Calculations on monoclinic PoSe2 in C2/m with r2SCAN+D3(BJ) (remark: doubtful) yield a reciprocal of the direction-averaged inverse hole effective mass of 0.184 m₀.

Calculations on monoclinic LaAuSe2 in Pc with PBEsol (remark: doubtful) yield a reciprocal of the direction-averaged inverse hole effective mass of 0.823 m₀.

With PBEsol, we obtain for In3Ga4AlN8 in Pm a reciprocal of the direction-averaged inverse hole effective mass of 0.333 m₀ and a median of the optical transition energies of 6.105 eV.

With PBEsol, we obtain for orthorhombic Cu2ZnZrS4 in Pmn21 a reciprocal of the direction-averaged inverse hole effective mass of 1.008 m₀.

Calculations on MgCd2Zn2O5 in P1 (-3% biaxial strain in the (001) plane, other dimensions held) with r2SCAN (remark: doubtful) yield a reciprocal of the direction-averaged inverse hole effective mass of 0.654 m₀.

With PBEsol, we obtain for Sr5N2Se2 in C2/m (at 8 GPa) a reciprocal of the direction-averaged inverse hole effective mass of 0.766 m₀.

Calculations on triclinic C14H16Cl2N2O6 in P-1 (under biaxial strain of -2.4% in the (100) plane) with r2SCAN+D4 (remark: doubtful) yield a reciprocal of the direction-averaged inverse hole effective mass of 4.627 m₀.

Calculations on monoclinic MgGa2HfN4 in P2/m with PBEsol yield a reciprocal of the direction-averaged inverse hole effective mass of 0.672 m₀ and a median of the optical transition energies of 6.147 eV.